Zr5Hg4 intermetallic in #193 | r²SCAN | ρ_calc 10.66 g cm⁻³ | energy relative to the most stable decomposition products 28 meV atom⁻¹ | E_coh per atom 3.58 eV per atom | electronic DOS g(EF) 0.38 per eV per atom